DFT results

Compound; Case; Functional; Remark; E_ads of the reactant (negative if bound) [eV]; Reaction energy ΔEr (product relative to isolated reactants) [eV]; Product energy relative to the separated reactants at the best site found [eV]
α-cristobalite SiO2(101) surface with 4.9 single silanols/nm²; "etch step (*O)2Si(OH)2 + H2O(g) → (*O)Si(OH)3 + *OH (H2O breaking the Si-O back bond, with a neighbouring group of the surface as the proton's relay; once the site has reacted with 1 H2O), 1.63 nm² cell"; r²SCAN+rVV10; not checked against measurements; -0.73; -0.14; -0.37